[DFT-PBEsol] tetragonal SrHfO3 [I4/mcm], Ti substituting for Hf, 1 in 6: substitution energy E_sub = 0.99 eV
[DFT-PBEsol] ZnCd4S4Te [R3m], Al replacing Cd (Al_Cd) (site 4 of 4), 1-in-16 replacement (remark: doubtful: it includes the strain energy of another functional's geometry): substitution energy E_sub = 0.03 eV